Simulation summary

1. ordered In2As0.5P0.5Bi in I-4: HSE06 excess enthalpy over a mechanical mixture of I-42d In2AsBi and I-42d In2PBi 0.590 meV atom⁻¹
2. CdZnHg4Se4Te2 in Cm, external pressure of 4 GPa: HSE06 calculated E_g (direct) 0.609 eV